When rhombohedral SrBa2Cs2O4 (space group R3m) is calculated with G0W0 from r2SCAN, the computed G0W0 band gap is 3.00 eV.